SevenNet-0+D3(BJ) (machine-learned potential) gives Ga4PSb3 [P-4m2, No. 115] (remark: without LO-TO splitting) a highest phonon wavenumber at q = 0 (without LO–TO splitting) of 301 1/cm.